Calculated properties

Cu atom dissolved interstitially in amorphous Sc₂O₃, for q = 0, averaged over cells with only the lowest-energy site of each counted by HSE06 on r2SCAN geometries (remark: not checked against measurements; a learned potential made the glass; charge or spin leaves the guest in some cells) -> solution energy relative to an isolated Cu atom -0.56 eV
an extra Sb atom in amorphous WN, relaxed from the largest voids, mean over sites by r2SCAN (remark: not checked against measurements; a learned potential made the glass; the glass settled further at some sites) -> E_sol (ref. bulk Sb) 1.89 eV
Rh [Fm-3m], W on Rh's site by RPBE on r2SCAN geometries (remark: not checked against measurements) -> dissolution energy of W, referenced to bulk W -1.07 eV
organosilicate glass (SiCOH) with one methyl group to three Si (modelled as Si30C10O55H30), one CO2 molecule, at one cell's lowest site, centred 3.04 Å from the nearest atom of the undisturbed glass, closest contact O to H 2.82 Å by r2SCAN on r2SCAN+rVV10 geometries (remark: not checked against measurements; the glass is a bond-switching model) -> incorporation energy relative to the isolated gas species (negative if bound) -0.20 eV
HfN [Fm-3m], Na on Hf's site, rich limits set by the pure elements or spontaneous vacancies, ignoring other compounds by optB86b-vdW on r2SCAN geometries (remark: not checked against measurements) -> dissolution energy of Na from bulk Na (Hf-rich) 1.18 eV, dissolution energy of Na from bulk Na (N-rich) -0.48 eV
Ru atom dissolved interstitially in amorphous Si₃N₄, charge state +2, E_F at midgap, averaged over the lowest-energy site of each cell by r2SCAN (remark: not checked against measurements; a learned potential made the glass; the guest binds to a flaw of the glass in some cells) -> E_sol (ref. bulk Ru) 3.91 eV, solution energy relative to an isolated Ru atom -2.36 eV
cubic ZrN [Fm-3m], N-site Ag by PBEsol on r2SCAN geometries (remark: not checked against measurements) -> Ag impurity formation energy, referenced to bulk Ag and N₂ 8.06 eV
interstitial Co in fluorinated silica glass (SiOF) containing 7% F, charge state -1, E_F at midgap, averaged over the lowest-energy site of each cell by PBEsol on r2SCAN geometries (remark: not checked against measurements; the glass is a bond-switching model) -> E_sol (ref. bulk Co) 5.86 eV, solution energy relative to an isolated Co atom 0.04 eV
a-HfO₂, one N2 molecule, min.-energy site, 1 cell, d(center–nearest atom) = 2.18 Å in pristine glass, min. contact d(N···O) = 2.34 Å by PBE0-D3(BJ) on r2SCAN+rVV10 geometries (remark: not checked against measurements; a learned potential made the glass; for the intact gas, which may also react with the glass) -> incorporation energy relative to the isolated gas species (negative if bound) 1.51 eV
Mo3Al [Pm-3n], Cl trapped at a vacancy of Al, Cl next to 11 Mo, including the vacancy's formation, Cl taken from Cl2 gas, removed Al referred to the pure element by RPBE on rescaled r2SCAN geometries (remark: not checked against measurements) -> solution energy E_sol excluding zero-point energy 4.71 eV, E_sol incl. r2SCAN ZPE 4.72 eV
extra Ba atom in organosilicate glass (SiCOH) with one methyl group to each Si, charge state +2, E_F at midgap, averaged over the lowest-energy site of each cell by PBEsol on r2SCAN geometries (remark: not checked against measurements; the glass is a bond-switching model) -> E_sol (ref. bulk Ba) -0.85 eV, solution energy relative to an isolated Ba atom -2.97 eV
amorphous organosilicate dielectric (SiCOH) averaging 0.67 methyl groups per silicon atom (simulated as Si₂₇C₁₈O₄₅H₅₄), one HCl molecule, min.-energy site, 1 cell, d(center–nearest atom) = 2.93 Å in pristine glass, min. contact d(H···O) = 1.85 Å by r2SCAN+rVV10 (remark: not checked against measurements; the glass is a bond-switching model) -> incorporation energy relative to the isolated gas species (negative if bound) -0.44 eV, zero-point energy correction to the solution energy 0.05 eV
a-AlN, one N2 molecule, at the minimum-energy site of one simulation cell, centre 2.19 Å from the closest atom of the guest-free glass, closest contact N···N = 2.27 Å by r2SCAN on r2SCAN+rVV10 geometries (remark: not checked against measurements; a learned potential made the glass; for the intact gas, which may also react with the glass; the gas is partly an ion, which semilocal DFT favours) -> incorporation energy relative to the isolated gas species (negative if bound) 3.36 eV
Ti₅Si₃ [P6₃/mcm], Au interstitial defect (Auᵢ) by RPBE on r2SCAN geometries (remark: not checked against measurements; it pushes an atom of Si off its site) -> dissolution energy of Au, referenced to bulk Au 1.23 eV
Ag atom dissolved interstitially in amorphous WSi₂, initially placed in the largest voids and relaxed, averaged over sites by PBEsol on r2SCAN geometries (remark: not checked against measurements; a learned potential made the glass) -> E_sol (ref. bulk Ag) 0.52 eV
Mo2C [Pbcn], W on Mo's site, rich limits set by the pure elements or spontaneous vacancies, ignoring other compounds by PBEsol on r2SCAN geometries (remark: not checked against measurements) -> dissolution energy of W from bulk W (Mo-rich) 0.11 eV, dissolution energy of W from bulk W (C-rich) -0.19 eV
a-Si:H supercell of composition H₁₂Si₁₀₈ (hydrogen atomic fraction 10%), one NO molecule, min.-energy site, 1 cell, d(center–nearest atom) = 2.53 Å in pristine glass, min. contact d(N···Si) = 2.02 Å by r2SCAN on r2SCAN+rVV10 geometries (remark: not checked against measurements; a learned potential made the glass; the search can miss sites where the gas takes an electron or reacts; for the intact gas, which may also react with the glass; the gas is partly an ion, which semilocal DFT favours) -> incorporation energy relative to the isolated gas species (negative if bound) 0.03 eV
hydrogenated amorphous silicon carbonitride (a-SiCN:H, 21 at.% H, Si₄₆N₃₂C₂₆H₂₈ cell), one HF molecule, min.-energy site, 1 cell, d(center–nearest atom) = 2.26 Å in pristine glass, min. contact d(H···N) = 1.64 Å by PBE0-D3(BJ) on r2SCAN+rVV10 geometries (remark: not checked against measurements; the glass is a bond-switching model; for the intact gas, which may also react with the glass) -> incorporation energy relative to the isolated gas species (negative if bound) -0.61 eV
an extra Cu atom in amorphous La2Si2O7, charge -1, Fermi level at mid-gap, mean over cells' lowest sites by PBEsol on r2SCAN geometries (remark: not checked against measurements; a learned potential made the glass) -> E_sol (ref. bulk Cu) 2.99 eV, solution energy relative to an isolated Cu atom -1.09 eV
Ti atom dissolved interstitially in amorphous Ta₂N, initially placed in the largest voids and relaxed, averaged over sites by r2SCAN (remark: not checked against measurements; a learned potential made the glass; the glass settled further at some sites) -> E_sol (ref. bulk Ti) -0.83 eV
single Mo impurity in porous organosilicate glass (SiCOH) with methyl groups numbering two-thirds of the Si atoms, charge state +1, E_F at midgap, averaged over the lowest-energy site of each cell by HSE06 on r2SCAN geometries (remark: not checked against measurements; the glass is a bond-switching model) -> solution energy relative to an isolated Mo atom -1.23 eV
Rh atom dissolved interstitially in amorphous HfO₂, for q = 0, averaged over cells with only the lowest-energy site of each counted by HSE06 on r2SCAN geometries (remark: not checked against measurements; a learned potential made the glass; the glass settled further in some cells) -> solution energy relative to an isolated Rh atom -2.35 eV
IrSi [Pnma], H bound to the Si vacancy, H coordination: 2 Ir, incl. E_f(V_Si) vs. elemental Si, H source: H₂ gas by PBEsol on rescaled r2SCAN geometries (remark: not checked against measurements) -> solution energy E_sol excluding zero-point energy 2.92 eV, E_sol incl. r2SCAN ZPE 2.99 eV
TaN [P-62m], Cl bound to the N vacancy, Cl coordination: 5 Ta + 4 N, vacancy E_f included, Cl ref.: HCl with H₂ evolved, N ref.: pure element by r2SCAN+rVV10 on rescaled r2SCAN geometries (remark: not checked against measurements) -> solution energy E_sol excluding zero-point energy 7.70 eV, E_sol incl. r2SCAN ZPE 7.73 eV
IrO₂ [P4₂/mnm], Cu incorporated on the Ir sublattice (Cu(Ir)) by PBEsol on r2SCAN geometries (remark: not checked against measurements; a structure wasn't relaxed in its final electronic state) -> solution energy of Cu relative to bulk Cu and bulk Ir 0.91 eV
one excess Mo atom in organosilicate low-k dielectric (SiCOH) with 1/4 of bridges as CH₂, for q = 0, averaged over cells with only the lowest-energy site of each counted by r2SCAN+rVV10 on r2SCAN geometries (remark: not checked against measurements; the glass is a bond-switching model) -> E_sol (ref. bulk Mo) 4.68 eV, solution energy relative to an isolated Mo atom -1.31 eV
W₂C [P-31m], Al incorporated on the C sublattice (Al(C)), energetically preferred inequivalent site, rich-limit μ set by the bulk elements or by vacancies forming spontaneously, secondary compounds excluded by r2SCAN (remark: not checked against measurements) -> dissolution energy of Al from bulk Al (W-rich) 4.36 eV, dissolution energy of Al from bulk Al (C-rich) 4.44 eV
an extra In atom in amorphous Ta2O5, charge +3, Fermi level at mid-gap, mean over cells' lowest sites by DD-PBE0 on r2SCAN geometries (remark: not checked against measurements; a learned potential made the glass) -> solution energy relative to an isolated In atom -4.10 eV
a-C:H network whose H atomic fraction is 36% (represented by C₉₆H₅₄), one H2O molecule, min.-energy site, 1 cell, d(center–nearest atom) = 2.15 Å in pristine glass, min. contact d(H···C) = 2.06 Å by rev-vdW-DF2 on r2SCAN+rVV10 geometries (remark: not checked against measurements; the glass is a bond-switching model; for the intact gas, which may also react with the glass) -> incorporation energy relative to the isolated gas species (negative if bound) -0.36 eV
MoSi₂ [I4/mmm], Pt incorporated on the Si sublattice (Pt(Si)) by RPBE on r2SCAN geometries (remark: not checked against measurements; may not be converged with the cell's size) -> solution energy of Pt relative to bulk Pt and bulk Si 2.05 eV
added indium atom in amorphous SiO₂ of normal density made by bond switching, for q = 0, averaged over cells with only the lowest-energy site of each counted by HSE06 on r2SCAN geometries (remark: not checked against measurements; the glass is a bond-switching model) -> solution energy relative to an isolated In atom 0.01 eV
Ru atom dissolved interstitially in amorphous HfO₂, for q = 0, averaged over cells with only the lowest-energy site of each counted by PBEsol on r2SCAN geometries (remark: not checked against measurements; a learned potential made the glass) -> E_sol (ref. bulk Ru) 2.91 eV, solution energy relative to an isolated Ru atom -4.86 eV